According to the study of a defect (r2SCAN, against HSE06's band edges), interstitial S in Y3Si6N11 (P4bm) has a defect's formation energy in mid-gap, under the growth that favours it of 4.11 eV and an interstitial's formation energy in mid-gap, from its element of 2.24 eV.
At the the study of a defect (r2SCAN+rVV10, against HSE06's band edges) level, the N_{i} defect in ordered Sb2Se0.75S2.25 (P-1) shows a defect's formation energy in mid-gap, under the growth that favours it of 2.53 eV and an interstitial's formation energy in mid-gap, from its element of 1.50 eV.
At the the study of a defect (r2SCAN, against HSE06's band edges) level, interstitial Mg in Ag2CdSiS4 (Pmn21) shows a defect's formation energy in mid-gap, under the growth that favours it of 2.77 eV and an interstitial's formation energy in mid-gap, from its element of -0.07 eV.
At the the study of a defect (r2SCAN+rVV10, against HSE06's band edges) level, interstitial F in Bi2Te3 (C2/m) shows a defect's formation energy in mid-gap, under the growth that favours it of 0.86 eV and an interstitial's formation energy in mid-gap, from its element of -2.54 eV.
According to the study of a defect (r2SCAN+rVV10, against HSE06's band edges), interstitial Cl in MgCdGe2As4 (I-4) has a defect's formation energy in mid-gap, under the growth that favours it of 3.19 eV and an interstitial's formation energy in mid-gap, from its element of 0.47 eV.
According to the study of a defect (r2SCAN, against HSE06's band edges), the As_{i} defect in orthorhombic inverse perovskite Ca3SiO (Pnma) has a defect's formation energy in mid-gap, under the growth that favours it of 2.57 eV and an interstitial's formation energy in mid-gap, from its element of -0.23 eV.
According to the study of a defect (r2SCAN, against HSE06's band edges, with one trapped carrier's self-interaction removed), the Mg_{Y} defect in LaYO2(O2) (Cm) has a defect's formation energy in mid-gap, under the growth that favours it of 0.36 eV.
At the the study of a defect (r2SCAN, against HSE06's band edges) level, the Co_{Ga} defect in GaN shows a defect's formation energy in mid-gap, under the growth that favours it of 2.51 eV.
At the the study of a defect (r2SCAN, against HSE06's band edges, with one trapped carrier's self-interaction removed) level, the Li_{i} defect in scheelite-type BaMoO4 shows a defect's formation energy in mid-gap, under the growth that favours it of -0.52 eV and an interstitial's formation energy in mid-gap, from its element of -2.04 eV.
At the the study of a defect (r2SCAN+rVV10, against HSE06's band edges) level, interstitial Li in Cu2ZnGeTe3S (Cm) shows a defect's formation energy in mid-gap, under the growth that favours it of 0.73 eV and an interstitial's formation energy in mid-gap, from its element of -1.03 eV.
According to the study of a defect (r2SCAN+rVV10, against HSE06's band edges), the Sb_{Te} defect in K6CdTe4 (P63mc) has a defect's formation energy in mid-gap, under the growth that favours it of 1.04 eV.
According to the study of a defect (r2SCAN+rVV10, against HSE06's band edges), the P_{S} defect in cinnabar (HgS) has a defect's formation energy in mid-gap, under the growth that favours it of 0.88 eV.